Task: estimate the PBEsol on HSE06 geometries result for a N_O-Cl_O pair in monoclinic zirconium oxide (charge +3, spin 1/2, on the O site with 3 Zr at a mean 2.09 Å and the O site with 3 Zr at a mean 2.09 Å, about C1 symmetry, nucleus: Cl with 4 Zr at 2.45 to 2.97 Å and 3 O at 2.62 to 2.80 Å, part of the defect, 2.99 Å from the atom with the most spin).
Answer: quadrupole coupling eQVzz/h of ³⁵Cl 14.7 MHz and net spin on the atom (in its Voronoi cell) 0.008 electrons